monoclinic HfO2 in P21/c, Ba on Hf's site next to Ta on Hf's site, charge 0, spin 1/2, about C1 symmetry, nucleus: Hf with 7 O at 2.00 to 2.77 Å, 2.77 Å from the atom with the most spin by DD-PBE0 on HSE06 geometries (remark: this charge is never the stable one) -> spin-up minus spin-down electron count in the atom's Voronoi cell -0.010 electrons
c-silicon, Au–Se defect pair (Au_Si–Se_Si), charge +1, spin 1, about C3v symmetry, nucleus: Au with 3 Si at 2.40 Å and 1 Se at 2.74 Å, part of the defect and with the most spin by HSE06 hybrid DFT (remark: the ground state is unsure) -> spin-up minus spin-down electron count in the atom's Voronoi cell 0.374 electrons, spin-up minus spin-down s occupation in the atom's PAW sphere -0.010 electrons, spin-up minus spin-down p occupation in the atom's PAW sphere 0.180 electrons, integrated d spin density inside the atomic PAW sphere 0.072 electrons